First-principles data

1. rhombohedral KAgPtCl6 [#146]: r2SCAN+rVV10 D_calc 4.34 g cm⁻³, cohesion energy 3.09 eV atom⁻¹
2. tetragonal PbTiO3 [#99]: LDA D_calc 8.35 g cm⁻³ [lab value: density 7.999 g/cm³ (tetragonal, single crystal)]
3. tetragonal InSbO4 [#113]: optB86b-vdW D_calc 6.66 g cm⁻³, energy relative to competing phases 13 meV/atom [lab value: InSbO4 (monoclinic): density 6.89 g/cm³]
4. SiNI [Pca21]: r2SCAN+D4 D_calc 4.41 g cm⁻³, energy relative to competing phases 95 meV/atom
5. orthorhombic NaErMgCl6 [#43]: r2SCAN+rVV10 D_calc 3.04 g cm⁻³, energy relative to competing phases 15 meV/atom
6. ScPdAu2 [P4/mmm]: PBEsol D_calc 13.47 g cm⁻³, N(EF) 0.68 per eV per atom
7. monoclinic Pd6As2P [#12]: r²SCAN D_calc 9.60 g cm⁻³, cohesion energy 4.10 eV atom⁻¹, N(EF) 0.474 per eV per atom
8. LaNi4Ag [F-43m]: r²SCAN D_calc 9.01 g cm⁻³, energy relative to competing phases 87 meV/atom, cohesion energy 4.37 eV atom⁻¹, N(EF) 0.64 per eV per atom
9. monoclinic Rb2CaHf11N16 [#14]: r²SCAN D_calc 8.75 g cm⁻³, energy relative to competing phases 22 meV/atom, cohesion energy 6.73 eV atom⁻¹
10. hexagonal RbAs4O6I [#191]: r2SCAN+rVV10 D_calc 4.53 g cm⁻³, energy relative to competing phases -47 meV/atom, cohesion energy 4.05 eV atom⁻¹
11. FeGa2 [I4/mmm]: r²SCAN D_calc 8.06 g cm⁻³, energy relative to competing phases 157 meV/atom, cohesion energy 3.40 eV atom⁻¹, N(EF) 0.05 per eV per atom
12. CsIrGe [I4/mmm]: r²SCAN D_calc 5.85 g cm⁻³, energy relative to competing phases -77 meV/atom, cohesion energy 4.24 eV atom⁻¹, N(EF) 0.30 per eV per atom